DFT results

## Nb4NiAs (P4/mcc), neutral As vacancy, 24-atom cell, from the pure elements
r2SCAN results
E_form: 2.00 eV

## potassium copper sulfide (KCuS) (P6₃/mmc, no. 194), point defect Cu_S (q = 0), 24-atom cell, from the pure elements
r²SCAN+D3(BJ) results
E_form: 4.99 eV

## sodium lead manganese bromide (Na₂PbMnBr₆) (R3, no. 146), point defect Pb_Br (q = 0) (site 2 of 2), 30-atom cell, from the pure elements
PET-OMat-S (machine-learned potential) results
E_form: 3.71 eV

## Bi₂S₂Sb₄Te₇ (P3m1, no. 156), point defect v_S (q = 0) (3-fold site), 45-atom cell, from the pure elements
r²SCAN+rVV10+SOC results
remark: doubtful: it includes the strain energy of another functional's geometry
E_form: 1.37 eV

## SSb₂SeTe, point defect v_S (q = 0) (site 1 of 2) in a sheet, 20-atom cell, from the pure elements
HSE06 results
remark: doubtful: it includes the strain energy of another functional's geometry
E_form: 1.68 eV

## niobium molybdenum ruthenium nitride (NbMo₂RuN₄) (P3m1, no. 156), point defect v_Nb (q = 0), 32-atom cell, from the pure elements
PBEsol results
E_form: 2.76 eV

## Al₃NP₂ (P3m1, no. 156), point defect v_N (q = 0) (4-fold site), 36-atom cell, from the pure elements
LDA results
remark: doubtful: it includes the strain energy of another functional's geometry
E_form: 3.39 eV

## TiNiAl₂ intermetallic (P3m1, no. 156), point defect Oᵢ (q = 0), 36-atom cell, from the pure elements
PBEsol results
E_form: -3.16 eV

## GeSi₃ (Pm, no. 6), point defect v_Si (q = 0) (site 10 of 12), 32-atom cell, Ge-rich
r2SCAN results
remark: doubtful: it includes the strain energy of another functional's geometry
E_form: 2.93 eV

## scandium niobium oxide (Sc₆NbO₁₂) (R3̄, no. 148), point defect Oᵢ (q = 0), 38-atom cell, from the pure elements
TM results
remark: doubtful: it includes the strain energy of another functional's geometry
E_form: 0.74 eV

## Ti₂Pd₃Ag intermetallic (P4/mmm, no. 123), point defect v_Pd (q = 0) (next to 4 Ag, 4 Pd and 4 Ti), 24-atom cell, from the pure elements
PBEsol results
E_form: 1.98 eV

## rubidium magnesium antimonide (RbMg₄Sb₃) (R3̄m, no. 166), point defect v_Mg (q = 0) (4-fold site), 32-atom cell, from the pure elements
N12 results
E_form: 1.31 eV

## calcium lanthanum gold germanide (CaLaAuGe) (F4̄3m, no. 216), point defect Bᵢ (q = 0), 32-atom cell, from the pure elements
r²SCAN+SOC results
remark: doubtful: it includes the strain energy of another functional's geometry
E_form: 1.69 eV

## RhTe6Cl3 (R-3c), neutral Cl interstitial, 40-atom cell, from the pure elements
PET-MAD-S 1.6 (machine-learned potential) results
remark: doubtful: it includes the strain energy of another functional's geometry
E_form: -0.05 eV

## yttrium scandium nitride (YScN₂) (C2, no. 5), point defect v_N (q = 0) (site 1 of 3), 36-atom cell, from the pure elements
r²SCAN+D3(BJ)-ATM results
E_form: 3.93 eV

## MoS₅TeW₂ (P3m1, no. 156), point defect v_Mo (q = 0), 36-atom cell, from the pure elements
r²SCAN+D3(BJ) results
E_form: 6.99 eV

## GeLa₂MoO₈ (I4̄, no. 82), point defect v_Mo (q = 0), 48-atom cell, from the pure elements
r2SCAN results
E_form: 17.36 eV

## V₃Cr₃Mn₂ intermetallic (Pmmm, no. 47), point defect Va_V (q = 0) (site 2 of 3), 32-atom cell, from the pure elements
SCAN+rVV10 results
remark: doubtful: it includes the strain energy of another functional's geometry
E_form: 4.61 eV

## GePt₂Si (P2₁/m, no. 11), point defect Nᵢ (q = 0), 32-atom cell, from the pure elements
PBEsol results
E_form: 1.94 eV

## indium gallium aluminum antimonide (InGa₂AlSb₄) (Amm2, no. 38), point defect v_Sb (q = 0) (next to 1 Al, 2 Ga and 1 In), 32-atom cell, from the pure elements
PBEsol results
E_form: 2.24 eV

## Fe₂GaAl intermetallic (Fm3̄m, no. 225), point defect v_Fe (q = 0), 32-atom cell, from the pure elements
r2SCAN results
remark: doubtful
E_form: -1.01 eV

## Cd₄Hg₄S₅Te₃ (Pm, no. 6), point defect v_Hg (q = 0) (site 2 of 4), 32-atom cell, from the pure elements
PET-OMat-S+D3(BJ) (machine-learned potential) results
E_form: 1.12 eV

## magnesium indium hafnium oxide (MgIn₂HfO₆) (R3, no. 146), point defect Mg_In (q = 0) (site 1 of 2), 40-atom cell, from the pure elements
SevenNet-0 (machine-learned potential) results
E_form: -1.15 eV

## GeSi₂Ti₃Zr₃ (P31m, no. 157), point defect v_Ti (q = 0), 27-atom cell, from the pure elements
PBEsol results
E_form: 2.91 eV

## AgCd2GaS2Se2 (Pm), neutral Cd vacancy (site 2 of 2), 32-atom cell, from the pure elements
SevenNet-0 (machine-learned potential) results
E_form: 1.92 eV

## AlAs₃Ga₅P₃ (P3m1, no. 156), point defect Hᵢ (q = 0), 36-atom cell, from the pure elements
HSE06 results
remark: doubtful: it includes the strain energy of another functional's geometry
E_form: 2.35 eV

## TiGaAl intermetallic (I4₁/amd, no. 141), point defect v_Al (q = 0), 24-atom cell, from the pure elements
HSE06 results
remark: doubtful: it includes the strain energy of another functional's geometry
E_form: 2.13 eV

## Y₂Cu₄GaAl₃ intermetallic (P4̄m2, no. 115), point defect Al_Y (q = 0), 30-atom cell, from the pure elements
LDA results
remark: doubtful: it includes the strain energy of another functional's geometry
E_form: 2.98 eV

## Cu₂GaHf₂InPd₂ (P4̄m2, no. 115), point defect Hf_Cu (q = 0), 32-atom cell, from the pure elements
HSE06 results
remark: doubtful: it includes the strain energy of another functional's geometry
E_form: 1.50 eV

## YNi11Si (C2/m), neutral Ni vacancy (next to 8 Ni and 2 Si), 26-atom cell, from the pure elements
LDA results
remark: doubtful: it includes the strain energy of another functional's geometry
E_form: 1.85 eV

## BaClNSr (R3m, no. 160), point defect v_Ba (q = 0), 28-atom cell, from the pure elements
r2SCAN results
E_form: 3.88 eV

## TaNbO5 (C2), neutral O vacancy (site 1 of 6), 28-atom cell, from the pure elements
r2SCAN results
E_form: 6.79 eV